{"compound": "tetragonal PdAu2In", "space_group": "P4/mmm, no. 123", "method": "PET-OMAD-S (machine-learned potential)", "remark": "without LO-TO splitting", "highest optical phonon frequency at Γ [cm-1]": 162}